Simulation summary

At the HSE06 level, a (100)-oriented surface of Ta₄W₃Mo₄ (#12) (14.3 Å thick film) shows a density of states within about 0.2 eV of the Fermi level of 0.639 states/eV per atom.